B4HfNb2 (Immm) / DFT (PBEsol) / ΔEf -0.94 eV per atom
(001)-oriented face-centered cubic Rh surface, 13.2 Å thick film / DFT (r2SCAN) / mean distance to the closest neighbouring atom 2.658 Å / slab thickness between the outermost nuclei 11.26 Å / shortest interatomic distance d_min 2.635 Å
Ag8CaZn4 (C2/m), neutral Zn vacancy (V_Zn), 26 atoms per supercell / DFT (r2SCAN) / DOS near EF (about ±0.4 eV) 0.311 states/eV per atom
Ag3Pt2 (P2/m), neutral interstitial C atom (C_i), 40 atoms per supercell / hybrid DFT (HSE06) / DOS near EF (about ±0.4 eV) 0.299 states/eV per atom
(010)-oriented ordered Cs0.4Li0.6At surface (C2/m), 9.6 Å thick film / DFT (r2SCAN) / ionization potential (IP) 5.66 eV
ZrMn6AlIn3Sn2 (P-6m2) / DFT (r2SCAN) / magnetic moment per atom 1.63 Bohr magnetons per atom
IrTa, film with its surfaces parallel to the (101) planes, ~11 Å slab cut parallel to {210} of the cubic parent structure, with Rh occupying the outermost Ir sites / DFT (PBEsol) / work function φ 4.61 eV
Ge2Pd2Th, film with its surfaces parallel to the (100) planes, approximately 8 Å thick / DFT (PBEsol) / calculated band gap Eg 0.00 eV